Calculated properties

Be2 N3 Sb1 (Cmc21) by PBEsol -> bulk modulus K 172 GPa
Fe2 Ni1 W1 (I-4m2) by PBEsol -> bulk modulus K 263 GPa